Formula & Symmetry & Functional & Superconducting critical temperature Tc from the isotropic Eliashberg equations [K] \\
\hline
La5ThIn2 & I4/mmm & isotropic Eliashberg theory in PBEsol & 9.8 \\
SiB4P3 & P-43m & isotropic Eliashberg theory in PBEsol & 4.0 \\
AuLi3H & Pm-3m, no. 221 & isotropic Eliashberg theory in PBEsol & 0.4 \\
Be2Sc2P3 & R-3m, no. 166 & isotropic Eliashberg theory in PBEsol & 0.0 \\
Ni3Sn-type Al3La & P6_3/mmc, no. 194 & isotropic Eliashberg theory in PBEsol & 0.0 \\
AgBa2O2Cl2 & I4/mmm, no. 139 & isotropic Eliashberg theory in r²SCAN & 0.0 \\
SnAu3Li2 & P-3m1, no. 164 & isotropic Eliashberg theory in PBEsol & 0.8 \\
Nb4ZrBa2O9 & P4/mmm, no. 123 & isotropic Eliashberg theory in r²SCAN & 0.0 \\
PbTlCa2 & Fm-3m, no. 225 & isotropic Eliashberg theory in PBEsol & 0.5 \\
SrLaCu2Sb2 & P-3m1 & isotropic Eliashberg theory in PBEsol & 0.0 \\
CuLi5Si2 & P-4m2, no. 115 & isotropic Eliashberg theory in r²SCAN & 0.2 \\
TlPtK & Pnma, no. 62 & isotropic Eliashberg theory in PBEsol & 0.0 \\